DFT results

rev-vdW-DF2 predicts that body-centered cubic lithium metal (+0.8% biaxial strain in the (001) plane) has a basal-plane ρλ of 9.436 10⁻¹⁶ Ω m², a bulk resistivity × MFP, c direction of 9.384 10⁻¹⁶ Ω m², a strain energy of -0.112 meV/atom and an average in-plane normal stress (+ tensile, − compressive) of -0.096 GPa.
PBEsol predicts that ε-titanium dihydride (at 7.5 GPa) has a basal-plane ρλ of 15.78 10⁻¹⁶ Ω m² and a bulk resistivity × MFP, c direction of 13.61 10⁻¹⁶ Ω m².
PBEsol predicts that Cu2 Pt1 (#139) has a basal-plane ρλ of 7.295 10⁻¹⁶ Ω m² and a bulk resistivity × MFP, c direction of 10.26 10⁻¹⁶ Ω m².
r2SCAN gives Cd1 Ti2 (#139) a basal-plane ρλ of 16.05 10⁻¹⁶ Ω m² and a bulk resistivity × MFP, c direction of 30.42 10⁻¹⁶ Ω m².
PBEsol predicts that TiS (P4/nmm) (on the lattice of ZrS) has a basal-plane ρλ of 5.793 10⁻¹⁶ Ω m² and a bulk resistivity × MFP, c direction of 61.53 10⁻¹⁶ Ω m².
PBE gives B2 cobalt aluminide (-0.8% biaxial strain in the (001) plane) a basal-plane ρλ of 18.72 10⁻¹⁶ Ω m², a bulk resistivity × MFP, c direction of 15.03 10⁻¹⁶ Ω m², a strain energy of 1.440 meV/atom and an average in-plane normal stress (+ tensile, − compressive) of -2.220 GPa.
r2SCAN predicts that N1 Nb1 Zr1 (#156) (on the lattice of ZrWN) has a basal-plane ρλ of 26.22 10⁻¹⁶ Ω m² and a bulk resistivity × MFP, c direction of 20.58 10⁻¹⁶ Ω m².
LDA predicts that Al2Cu (P-3m1) has a basal-plane ρλ of 8.764 10⁻¹⁶ Ω m² and a bulk resistivity × MFP, c direction of 12.70 10⁻¹⁶ Ω m².